Calculated properties

wolframite-type magnesium molybdate (P2/c, #13), (001) surface, 9.8 Å thick film | r2SCAN | ionization energy 8.27 eV
BaMgAsF (P4/nmm), (100) surface, 13.1 Å film | HSE06 | ionization energy 4.10 eV
Ca2MgO3 (Immm), (001) surface, 4.9 Å film | rMS-RPBEl | ionization energy 2.80 eV
Sc2InAlN4 (P4/mmm), (110) surface, 11.1 Å film | LDA | ionization energy 4.29 eV
MgCd2HgTe4 (P3m1), (11-20) surface, 6.9 Å film | PBEsol | ionization energy 5.45 eV
FrNaH2 (P4/nmm, #129), (100) surface, 4.5 Å thick film | MS-PBEl | ionization energy 3.89 eV
CsCu5Se3 (Pmma), (100) surface, 5.0 Å film | vdW-DF2 | ionization energy 4.24 eV
CdHgTe2 (I-42d, #122), (110) surface, 9.2 Å thick film | BLYP | ionization energy 4.84 eV